We ran HISS+SOC on the W2Ga2Al7 (010) surface (space group C2/m) (12.2 Å film) (remark: doubtful: it includes the strain energy of another functional's geometry) and found that its surface energy is 1.54 J/m².
We ran HSE06 on the Sc6Ru5Ge (001) surface (space group Immm) (20.2 Å film) (remark: doubtful: it includes the strain energy of another functional's geometry) and found that its surface energy is 2.37 J/m².